{"compound": "Al4 Ni1 O8 Zn1", "space_group": "R3m", "method": "HSE", "maximum absolute site-projected moment within Ni spheres [μ_B]": 1.69}